Within TM, KTlAu₂Te₂ (C2/m) is found to have a near-Fermi-level density of states (DOS, window half-width ≈ 0.4 eV) of 0.060 states/eV per atom.
ZrMn2Ti3Nb3Au3 (Cmm2) was studied in r2SCAN meta-GGA, where its near-Fermi-level density of states (DOS, window half-width ≈ 0.4 eV) equals 0.856 states/eV per atom, its DOS spin polarization near E_F equals -2.21 %, its maximum zone-centre vibrational frequency of the computational cell equals 247.3 cm⁻¹, its largest atomic spin magnetic moment equals 3.729 Bohr magnetons and its mixing enthalpy with respect to P4mm MnTiNbAu and P4mm ZrTiNbAu equals 34.68 meV/atom.
Within DFT-LDA, PtAg₂Au (P4/mmm) is found to have a near-Fermi-level density of states (DOS, window half-width ≈ 0.4 eV) of 0.348 states/eV per atom.
Ta₂AlSn₃ (Fmm2) was studied in DFT (PBEsol), where its near-Fermi-level density of states (DOS, window half-width ≈ 0.4 eV) equals 0.553 states/eV per atom, its isotropic shear modulus μ (Hill approximation) equals 48.76 GPa, its Hill Young's modulus E_H equals 124.3 GPa, its maximum zone-centre vibrational frequency of the computational cell equals 297.9 cm⁻¹, its polycrystalline Poisson's ratio ν (Hill average) equals 0.275 and its longitudinal acoustic velocity (polycrystalline average) equals 4.047 km/s.
Within DFT-LDA, Cu₂AgNi₃O₆ (C2/m) is found to have a near-Fermi-level density of states (DOS, window half-width ≈ 0.4 eV) of 0.561 states/eV per atom, a DOS spin polarization near E_F of 17.38 % and a largest atomic spin magnetic moment of 1.088 Bohr magnetons.
CuAl₄Si (I4₁/amd) was studied in DFT (PBEsol), where its near-Fermi-level density of states (DOS, window half-width ≈ 0.4 eV) equals 0.318 states/eV per atom.
Within r2SCAN meta-GGA, Ca2PdPtGa4Sn2 (Amm2) is found to have a near-Fermi-level density of states (DOS, window half-width ≈ 0.4 eV) of 0.331 states/eV per atom, a maximum zone-centre vibrational frequency of the computational cell of 214.2 cm⁻¹ and a mixing enthalpy with respect to I4mm CaPdGa₂Sn and I4mm CaPtGa₂Sn of 0.635 meV/atom.
Within DFT (PBEsol), Co2NiFe3 (C2/m) is found to have a near-Fermi-level density of states (DOS, window half-width ≈ 0.4 eV) of 0.972 states/eV per atom, a DOS spin polarization near E_F of -49.08 %, an isotropic shear modulus μ (Hill approximation) of 65.75 GPa, a Hill Young's modulus E_H of 178.4 GPa, a maximum zone-centre vibrational frequency of the computational cell of 284.6 cm⁻¹ and a largest atomic spin magnetic moment of 2.692 Bohr magnetons.
WTlOI₂Br₂ (C2/m) was studied in optB86b-vdW, where its near-Fermi-level density of states (DOS, window half-width ≈ 0.4 eV) equals 0.566 states/eV per atom.
Ta3NbAu6 (Amm2) was studied in r²SCAN+SOC, where its near-Fermi-level density of states (DOS, window half-width ≈ 0.4 eV) equals 0.627 states/eV per atom.
Within rVV10, HfWMo₂Te₈ (C2) is found to have a near-Fermi-level density of states (DOS, window half-width ≈ 0.4 eV) of 0.572 states/eV per atom.
Within GAM, ordered In₀.₅Ga₁.₅PBi (Amm2) is found to have a near-Fermi-level density of states (DOS, window half-width ≈ 0.4 eV) of 0.191 states/eV per atom.
Au2AgCd (P4/mmm) was studied in WC, where its near-Fermi-level density of states (DOS, window half-width ≈ 0.4 eV) equals 0.291 states/eV per atom.
AlAg (Pmmn) was studied in DFT (PBEsol), where its near-Fermi-level density of states (DOS, window half-width ≈ 0.4 eV) equals 0.251 states/eV per atom, its Drude plasma energy ħω_p averaged over directions equals 6.494 eV and its ρ × λ (directional average) equals 13.19 10⁻¹⁶ Ω m².
ScNi₆P₄ (P6̄m2) was studied in DFT-LDA, where its near-Fermi-level density of states (DOS, window half-width ≈ 0.4 eV) equals 0.541 states/eV per atom.
Within optB88-vdW, Ca₂La₄Pd₃Pt₃ (I4/mmm) is found to have a near-Fermi-level density of states (DOS, window half-width ≈ 0.4 eV) of 0.592 states/eV per atom.
Ti6CN5 (P-31m) was studied in vdW-DF-cx, where its near-Fermi-level density of states (DOS, window half-width ≈ 0.4 eV) equals 0.347 states/eV per atom.
Within PBEsol+SOC, Fe₂Ga₂Ge (C2/m) (remark: not the ground state) is found to have a near-Fermi-level density of states (DOS, window half-width ≈ 0.4 eV) of 0.817 states/eV per atom, a largest atomic spin magnetic moment of 1.700 Bohr magnetons and a maximum on-site orbital magnetic moment (absolute value) of 0.069 Bohr magnetons.
Co3InN (Pm-3m) was studied in PBEsol+SOC, where its near-Fermi-level density of states (DOS, window half-width ≈ 0.4 eV) equals 0.818 states/eV per atom, its largest atomic spin magnetic moment equals 0.890 Bohr magnetons and its maximum on-site orbital magnetic moment (absolute value) equals 0.043 Bohr magnetons.
Within rVV10, W₂TiMoTe₈ (P6̄m2) (+1.5% [112̄0] uniaxial strain) is found to have a near-Fermi-level density of states (DOS, window half-width ≈ 0.4 eV) of 0.301 states/eV per atom, a strain energy per atom of 1.562 meV/atom and a uniaxial stress (tension positive) of 1.270 GPa.
Within DFT-LDA, Ta₃Nb₂W (Cmmm) is found to have a near-Fermi-level density of states (DOS, window half-width ≈ 0.4 eV) of 1.190 states/eV per atom.
Within HSE03, TiHfTaGe6 (P2) is found to have a near-Fermi-level density of states (DOS, window half-width ≈ 0.4 eV) of 0.271 states/eV per atom.
MgWSe₄ (P2/c) was studied in TM, where its near-Fermi-level density of states (DOS, window half-width ≈ 0.4 eV) equals 0.260 states/eV per atom.
Within BEEF-vdW, AlB2-type MgB2 (P6/mmm) is found to have a near-Fermi-level density of states (DOS, window half-width ≈ 0.4 eV) of 0.228 states/eV per atom.
Within BEEF-vdW, Ta3Nb5Au2 (Amm2) is found to have a near-Fermi-level density of states (DOS, window half-width ≈ 0.4 eV) of 1.016 states/eV per atom and a mixing enthalpy with respect to Fmmm Ta₄Au and Fmmm Nb₄Au of -4.328 meV/atom.
Mg3La2 (C2/m) was studied in HSE06 hybrid DFT (remark: doubtful: the cells may differ in a second way, such as a distortion that only some of them made, so their differences needn't come from the stated change), where its near-Fermi-level density of states (DOS, window half-width ≈ 0.4 eV) equals 0.747 states/eV per atom.
Ba2SrCa7Zn2 (I4mm) (on the lattice of Ba2SrCa7Mg2) was studied in BEEF-vdW, where its near-Fermi-level density of states (DOS, window half-width ≈ 0.4 eV) equals 1.234 states/eV per atom.
Within DFT (PBEsol), BAl6Sb3As4 (C2/m) is found to have a near-Fermi-level density of states (DOS, window half-width ≈ 0.4 eV) of 0.377 states/eV per atom.
Within DFT (PBEsol), ordered Ir₂PdIn₀.₅Ga₂.₅ (I4/mmm) is found to have a near-Fermi-level density of states (DOS, window half-width ≈ 0.4 eV) of 0.285 states/eV per atom, an isotropic shear modulus μ (Hill approximation) of 58.87 GPa, a Hill Young's modulus E_H of 160.9 GPa, a maximum zone-centre vibrational frequency of the computational cell of 225.2 cm⁻¹, a mixing enthalpy with respect to P4/mmm Ir₂PdGa₃ and P4/mmm Ir₂PdIn₃ of 29.91 meV/atom and a polycrystalline Poisson's ratio ν (Hill average) of 0.366.
Within BEEF-vdW, CaPd₂As₂P₂ (Immm) is found to have a near-Fermi-level density of states (DOS, window half-width ≈ 0.4 eV) of 0.261 states/eV per atom and a maximum zone-centre vibrational frequency of the computational cell of 405.6 cm⁻¹.
3R-NbS₂ (R3m) was studied in rev-vdW-DF2, where its near-Fermi-level density of states (DOS, window half-width ≈ 0.4 eV) equals 0.728 states/eV per atom.
Ga3N2As (P3m1) (+2% biaxial strain in the (10-10) plane, other dimensions held) was studied in HSEsol, where its near-Fermi-level density of states (DOS, window half-width ≈ 0.4 eV) equals 0.066 states/eV per atom, its strain energy per atom equals 11.09 meV/atom and its average in-plane stress (σ_xx + σ_yy)/2 (tensile > 0) equals 5.996 GPa.